We ran r2SCAN+D3(BJ) on AlCu(100) surface (space group No. 12) (7.6 Å film) and found that its work function is 4.60 eV.